First-principles data

formula & symmetry & theory & remark & result \\
\hline
Hf$_{2}$Se$_{3}$ & C2/c & r²SCAN & - & absorption cross section per particle volume (C$_{abs}$/V) for a small sphere immersed in water, 400 to 700 nm 21 μm²/μm³; absorption cross section per particle volume (C$_{abs}$/V) for a small sphere immersed in water, 700 to 1350 nm 12 μm²/μm³ \\
Ba$_{2}$Rh$_{3}$PdSn$_{4}$ & P-4m2 & r²SCAN & - & density of states at the Fermi energy including spin-orbit interaction 0.72 per eV per atom \\
ScHf$_{3}$Ga$_{12}$ & P4mm & r²SCAN & - & computed band gap E$_{g}$ 0.00 eV \\
Pd4B & I41/amd & r²SCAN & - & ε$_{2}$^inter(0.5 eV) 45; ε$_{2}$^inter(0.75 eV) 36; ε$_{2}$^inter(1 eV) 34; ε$_{2}$^inter(1.25 eV) 30; ε$_{2}$^inter(1.5 eV) 24; ε$_{2}$^inter(2 eV) 18 \\
C$_{16}$H$_{20}$Cl$_{2}$N$_{4}$O$_{4}$ & C2 & r²SCAN+rVV10 & - & formation energy relative to the convex hull 168 meV atom⁻¹; cohesive energy per atom 4.77 eV per atom; theoretical density 1.52 g cm⁻³ \\
CaZnSi & P6$_{3}$/mmc & r²SCAN & - & principal component of the electric field gradient at the calcium site -0.15 ×10²¹ V/m²; η$_{Q}$(Ca) 0.00; size of the Ca NMR quadrupolar coupling C$_{Q}$ 0.153 MHz; highest zero-field quadrupole resonance frequency of the Ca nuclei 0.033 MHz; principal component of the electric field gradient at the zinc site 12.0 ×10²¹ V/m²; η$_{Q}$(Zn) 0.00 \\
K$_{2}$ZrAs$_{2}$O$_{6}$ & P-3m1 & r²SCAN & - & K 3p orbital occupancy per atom 6.0; band center ε_3p − E$_{VBM}$ of occupied K states -12.22 eV; Zr 4d orbital occupancy per atom 1.8; band center ε_4d − E$_{VBM}$ of occupied Zr states -3.69 eV; As 4s orbital occupancy per atom 1.2; band center ε_4s − E$_{VBM}$ of occupied As states -7.03 eV \\
Ni$_{3}$Cu & Pmmn & r²SCAN & - & (ρλ)_max (worst transport axis) 10.2 ×10⁻¹⁶ Ω m²; current spin polarization 63 % \\
Pr2Co14Al3 & R-3m & r²SCAN & 4f moments left out & relative change in magnetic moment per unit volumetric strain, (dM/M)/(dV/V) 0.78; K 118 GPa \\
Mn(VO)$_{2}$(PO$_{4}$)$_{2}$·4H$_{2}$O & I4/m & r²SCAN+U & - & electron effective mass m* 28.00 mₑ \\
FePuF6 & P-1 & HSE06 & - & computed band gap E$_{g}$ 0.00 eV \\
Sc$_{3}$MgIn & Cmcm & r²SCAN & - & average volume per atom 23.1 Å3/atom \\
Rh3Al16 & Ccce & r²SCAN & - & (ρλ)_max (worst transport axis) 48.2 ×10⁻¹⁶ Ω m² \\
CuMn$_{5}$(PO$_{4}$)$_{4}$ & P2$_{1}$ & r²SCAN+U & - & ΔE$_{f}$ -2.31 eV per atom \\
SrMo$_{6}$Se$_{8}$ & R-3 & r²SCAN & - & computed band gap E$_{g}$ 0.00 eV \\
CeRuAl & Pnma & r²SCAN & - & Ce 5d orbital occupancy per atom 2.5; centre of gravity of the occupied Ce 5d states with respect to the Fermi energy -2.59 eV; Ce 4f orbital occupancy per atom 1.1; centre of gravity of the occupied Ce 4f states with respect to the Fermi energy -1.16 eV; Ru 4d orbital occupancy per atom 7.4; centre of gravity of the occupied Ru 4d states with respect to the Fermi energy -2.36 eV \\